| Compound | Symmetry | Method | Lattice parameter along the a axis [Å] | Lattice parameter c [Å] | ρ_calc [g/cm³] | Average nearest-neighbor distance ⟨d_NN⟩ [Å] |
|---|---|---|---|---|---|---|
| Li2TaNbO6 | R3 | DFT-PBE | 5.187 | 13.95 | 5.879 | 1.937 |